Calculated properties

Calculations on an O atom (bonded to 4 Zn; 2.90 Å from the defect) at an O vacancy with one H 2.1 Å away (charge -1; as H on metal; the missing O was bonded to 2 In and 2 Zn; the metals nearest to the vacant site are In at 1.4 Å, Zn at 2.2 Å, Zn at 2.6 Å, Zn at 2.7 Å and In at 2.7 Å) in amorphous mixed oxide of indium, gallium and zinc in the atomic proportions 5:1:6 with DFT-r2SCAN (remark: such values missed their lab check; a learned potential made the glass; the structure isn't a minimum in HSE06; it may ionize in a larger cell; metals trap two of the electrons, and in HSE06 such forms are almost never as stable as charge +1) yield a ¹⁷O C_Q of 3.43 MHz and a quadrupole asymmetry parameter η of 0.70.

With r2SCAN with semicore states, we obtain for an O atom (bonded to 3 In at 2.10 to 2.15 Å) in amorphous indium-zinc oxide (2:1 In:Zn) (melt-quench model no. 5, without defects) (remark: such values missed their lab check; a learned potential made the glass) a ¹⁷O C_Q of 3.25 MHz.

Calculations on a pair made of an In substitutional and a Pt substitutional (InSi–PtSi) in Si (silicon) (overall spin moment 1 μB when the defect charge is 0, 0 μB when it is -1) with HISS (remark: this method missed its lab check) yield a (-/0) thermodynamic transition level above the valence band edge of 0.84 eV and a (-/0) thermodynamic transition level below the conduction band edge of 0.59 eV.

With harmonic transition-state theory on r2SCAN+rVV10//rev-vdW-DF2, we obtain for the reaction Ru(C6H6)(tmm)* → Ru(CH2C(CH)CH2)(C6H6)* + H* on Ru(0001) precovered with 7.5 NH per nm² (1.59 nm² cell, tmm: trimethylenemethane) (remark: the same calculation in rev-vdW-DF2 missed its lab check on clean surfaces' barriers; the layer has a lower arrangement that the search missed; any barrier to entering the layer is left out; may be too fast, as any rise to the separated fragments isn't counted) a log10 of the reactive sticking probability at 300 °C, assuming no blocking by the layer of 0.0.

Calculations on a Ga atom (bonded to 4 O; 3.83 Å from the defect) at an O vacancy holding one H (charge -1; as H on metal; the missing O was bonded to 3 Ga; nearest metals Ga at 1.5 Å, Ga at 1.5 Å, Ga at 1.8 Å, Ga at 3.3 Å and Ga at 3.5 Å) in amorphous gallium-zinc oxide (5:1 Ga:Zn) with LAK on r2SCAN geometries (remark: such values missed their lab check; a learned potential made the glass; metals trap two of the electrons) yield a ⁷¹Ga quadrupolar coupling constant C_Q of -16.4 MHz.

Calculations on vacancy-mediated migration of Sb in WC (tungsten carbide) [P6̄m2] (W-substitutional, in a pair with V_W, rich limits at Δμi = 0 or zero vacancy formation energy, whichever is reached first, without other compounds) with PBEsol on r2SCAN geometries (remark: the same calculation in r2SCAN missed its lab check; diffusion in real samples may be far faster) yield a diffusion activation energy at the equilibrium vacancy concentration under W-rich conditions of 10.23 eV and a diffusion activation energy at the equilibrium vacancy concentration under C-rich conditions of 9.74 eV.

Calculations on Ti-site Ni (NiTi) in rutile titanium dioxide [P4₂/mnm] (charge -1, spin 1/2, about C2h symmetry, nucleus: O with 2 Ti at 1.87 to 2.02 Å and 1 Ni at 1.91 Å, 1.91 Å from the atom with the most spin, mean of 4 alike) with DFT-HSE06 yield an isotropic part of the ¹⁷O hyperfine tensor of -8.58 MHz, a uniaxial hyperfine constant b of the oxygen-17 nucleus (A∥ = a + 2b) of 3.97 MHz, a nuclear quadrupole coupling constant of ¹⁷O of -5.38 MHz, a η of 0.50, a N↑ − N↓ in the atom's Voronoi cell of -0.033 electrons and an atomic s spin population ρs (PAW sphere) of 0.001 electrons.

Calculations on one Al adatom on Al(111) with substitutional Au at x = 0.25 in the first atomic layer with r2SCAN+rVV10 (remark: the added element's arrangement is assumed) yield an adatom–surface-atom exchange energy of -0.043 eV.

Calculations on AlH(CH3) adsorbed on Al-terminated RuAl(100) precovered with 1.9 tmm per nm² (1.07 nm² cell, tmm: trimethylenemethane) with rev-vdW-DF2 yield a total net Bader charge summed over the adsorbate atoms of 0.41 e, a work-function difference between the surface with and without the adsorbate of -0.10 eV and a highest harmonic wavenumber of the adsorbate of 2997 cm⁻¹.

Calculations on an Ag interstitial (Agᵢ) in β-silicon nitride (charge -2, spin 1/2, about Cs symmetry, nucleus: N with 3 Si at 1.73 to 1.77 Å, 3.38 Å from the atom with the most spin, mean of 2 alike) with DD-PBE0 on HSE06 geometries (remark: this charge is never the stable one) yield an isotropic hyperfine parameter A_iso of ¹⁴N of 8.29 MHz, a dipolar hyperfine coupling T of ¹⁴N (A∥ = A_iso + 2T) of 1.23 MHz, a ¹⁴N NQCC of -2.31 MHz and a N↑ − N↓ in the atom's Voronoi cell of 0.028 electrons.

With r2SCAN+rVV10, we obtain for the band of the rock of CH3 bonded to O (4 modes per cell) at the reacting site after the step O-Hf(OMe)3* + H2S → O-Hf(OMe)2(SH)* + MeOH (earlier: Hf(OMe)4 monomer binds at O-H and loses OMe as MeOH) on α-cristobalite SiO2(101) with 4.9 single silanols per nm² (1.6 nm² cell) (remark: such values missed their lab check in r2SCAN+rVV10; the product may have lower forms) a harmonic freq. (intensity-weighted avg.) of 1180 cm⁻¹ and a harmonic wavenumber after deuteration (H → D) of 912 cm⁻¹.

With PBEsol molecular dynamics, we obtain for one impact of a neutral 75 eV Ar atom on fluorinated monoclinic HfO2(-111), with 18.3 F per nm² (incident along the normal, aimed at a point 0.1 Å from the highest atom, which is F, on a line that passes 0.08 Å from F 1.8 Å above the top and 0.69 Å from Hf at the top, slab at 0 K) (remark: not checked against measurements; one trajectory, not a mean) a max. Ar depth relative to the highest host atom (positive below, negative above) of -2.15 angstrom and a maximum energy imparted to any substrate atom of 43.90 eV.

With LAK on r2SCAN geometries, we obtain for a Zn atom (bonded to 4 O at 1.94 to 2.06 Å) in amorphous In-Zn oxide (In:Zn = 1:5) (defect-free, quenched sample 3) (remark: such values missed their lab check; a learned potential made the glass) a nuclear quadrupole coupling constant C_Q of ⁶⁷Zn of 19.8 MHz.

With DLPNO-CCSD(T)/CBS//B3LYP-D4 plus ωB97M-V/SMD solvation, we obtain for aqueous-phase Si–N bond scission by F⁻/NH₄⁺ in the SiN_x model cluster SiH(OH)₂-NHSiH₃ (microsolvated by 3 additional H2O, c(preassociated etchant) = 1 mol/L, associative path) (remark: this method missed its lab check) a G(reactant complex) − G(separated reactants) at 25 °C of 21.8 kJ/mol, a G(TS1) − G(separated reactants) for Si–F formation at 25 °C of 40.7 kJ/mol, a Gibbs free energy of the first intermediate (adduct) relative to the separated reactants at 25 °C of 31.2 kJ/mol, a free energy of the hydrogen-transfer transition state TS2 with respect to the isolated reactants at 25 °C of 63.2 kJ/mol, a relative Gibbs energy of the adduct INT2 (25 °C, separated reactants as zero) of 13.4 kJ/mol and a Gibbs free energy change from the isolated reactants to the third transition state (coupled Si-N cleavage and H transfer) at 25 °C of 21.4 kJ/mol.

Calculations on the reaction H2O* → OH* + H* on Ir(100) with optB88-vdW//rev-vdW-DF2 (remark: not checked against measurements) yield a reaction energy with each species adsorbed separately of -0.43 eV.

With PBEsol ΔSCF on r2SCAN+rVV10 geometries, we obtain for a Si atom (bonded to 3 N and C) of intact adsorbed SiMe(NMe2)3 on bare Cu(111) slab (surface coverage 1.14 nm⁻²) (remark: its lab check passed, but had no case like this; the hole is probably overscreened in this small cell) an EB(Si 2p3/2) (EF = 0, calibrated to one experimental line) of 101.89 eV.